Crystal	Symmetry	Case	Functional	Remark	Result
orthorhombic RbLaTiO4	Pnma	-	r²SCAN	-	net moment 0.0 μB per atom
triclinic Tl5TeI3	P1	(0 1 1) face	band alignment in G0W0 (on r2SCAN's bands)	-	ionisation energy by G0W0 5.84 eV; electron affinity by G0W0 at the most stable face 3.54 eV
orthorhombic AuSe	Fmmm	-	vdW-DF-cx	-	barrier to sliding 0.74 meV/Å²; barrier to sliding, at the harder gap if there are two 0.74 meV/Å²
B8 BaO	-	-	r²SCAN	-	net moment 0.0 μB per atom
monoclinic Tl2MoO4	C2	-	an optimally tuned hybrid with spin-orbit coupling	-	theoretical band gap 5.2 eV
tetragonal SrHBr	P4/nmm	-	r2SCAN+U ΔSCF, scaled to measurement	-	energy of Eu²⁺'s lowest 4f-5d absorption 2.93 eV; energy of Eu²⁺'s 5d-4f emission 2.33 eV
cubic Sr2AlSbO6	Fm-3m	-	r2SCAN+rVV10	-	density 5.99 g/cm³; energy above competing phases -53 meV/atom; cohesive energy 5.62 eV/atom
Ga-doped GeSi (50% Si, [Ga] = 10^19.8 cm⁻³) grown at 600 °C	-	-	r2SCAN	an upper limit	log10 of the compensating charge per cm³ 12